DFT-PBEsol predicts that SrZnO2 (space group R-3m) has a formation enthalpy of -2.0 eV/atom.
DD-PBE0 gives ZnHgMg₂S₄ (space group P3m1) a calculated direct band gap of 2.482 eV.